Simulation summary

diamond cubic Si (Fd-3m), Ga on Si's site, charge -1 / hybrid DFT (HSE06) / Ga-Si bond length (4 nearest Si atoms): 2.38 Å / longitudinal force constant Φ_L(Ga–Si) for the 4 Si atoms nearest to Ga: 7.4 eV/Å²
zinc blende Ge0.5Si0.5 (F-43m, No. 216), Ge-site Ga, ordered cell, defect charge -1 / DFT (r2SCAN) / Ga-Si bond length (4 nearest Si atoms): 2.38 Å / longitudinal force constant Φ_L(Ga–Si) for the 4 Si atoms nearest to Ga: 7.1 eV/Å²